Computed values

Task: estimate the r2SCAN+rVV10 with HSE06 band edges result for Si(110) with a La4Ti3O12(01-12) overlayer, lattice match 2.
Answer: band offset VBM(La4Ti3O12) − VBM(Si) -3.00 eV and band offset CBM(La4Ti3O12) − CBM(Si) 0.375 eV

Task: estimate the r2SCAN+rVV10 with HSE06 band edges result for MoSe2(0001) with a Ga4GeO8(20-1) overlayer.
Answer: band offset VBM(Ga4GeO8) − VBM(MoSe2) -4.29 eV and band offset CBM(Ga4GeO8) − CBM(MoSe2) -1.44 eV

Q: What does r2SCAN+rVV10 with HSE06 band edges give for CsCuO(100) with a trigonal SiO2(10-11) overlayer, lattice match 2?
A: The band offset VBM(SiO2) − VBM(CsCuO) is -5.19 eV and the band offset CBM(SiO2) − CBM(CsCuO) is 0.487 eV.

Task: estimate the r2SCAN+rVV10 with HSE06 band edges result for R-3m RbHoS2(10-14) on Fd-3m Ge(110) (remark: 4f levels left out).
Answer: band offset VBM(RbHoS2) − VBM(Ge) -2.01 eV and band offset CBM(RbHoS2) − CBM(Ge) 0.478 eV

Q: What does r2SCAN+rVV10 with HSE06 band edges give for RbLaS2(10-14) with a SrHBr(001) overlayer?
A: The band offset VBM(SrHBr) − VBM(RbLaS2) is -1.67 eV and the band offset CBM(SrHBr) − CBM(RbLaS2) is -0.321 eV.

Task: estimate the r2SCAN+rVV10 with HSE06 band edges result for TmNiSb(110) with a NaF(100) overlayer, lattice match 2 (remark: 4f levels left out).
Answer: band offset VBM(NaF) − VBM(TmNiSb) -6.97 eV and band offset CBM(NaF) − CBM(TmNiSb) 1.48 eV

Q: What does r2SCAN+rVV10 with HSE06 band edges give for Fm-3m LaP(100) on P21/c Ag2SiS3(001)?
A: The band offset VBM(LaP) − VBM(Ag2SiS3) is 1.08 eV and the band offset CBM(LaP) − CBM(Ag2SiS3) is -1.36 eV.

Task: estimate the r2SCAN+rVV10 with HSE06 band edges result for Rb2HgO2(001) with a SrP(10-10) overlayer.
Answer: band offset VBM(SrP) − VBM(Rb2HgO2) 3.07 eV and band offset CBM(SrP) − CBM(Rb2HgO2) 0.808 eV

Q: What does r2SCAN+rVV10 with HSE06 band edges give for Fm-3m CaS(100) on P-4m2 Si3Ge(110) [diamond structure (100)]?
A: The band offset VBM(CaS) − VBM(Si3Ge) is -2.31 eV and the band offset CBM(CaS) − CBM(Si3Ge) is 0.261 eV.

Q: What does r2SCAN+rVV10 with HSE06 band edges give for CaS(100) with a LaSF(001) overlayer?
A: The band offset VBM(LaSF) − VBM(CaS) is -0.0810 eV and the band offset CBM(LaSF) − CBM(CaS) is -1.12 eV.

Task: estimate the r2SCAN+rVV10 with HSE06 band edges result for Ia-3 Gd2O3(110) on F-43m CdSe(110) (remark: 4f levels left out).
Answer: band offset VBM(Gd2O3) − VBM(CdSe) -0.996 eV and band offset CBM(Gd2O3) − CBM(CdSe) 3.00 eV

Task: estimate the r2SCAN+rVV10 with HSE06 band edges result for As2Se3(010) with a NaBr(100) overlayer.
Answer: band offset VBM(NaBr) − VBM(As2Se3) -1.33 eV and band offset CBM(NaBr) − CBM(As2Se3) 2.04 eV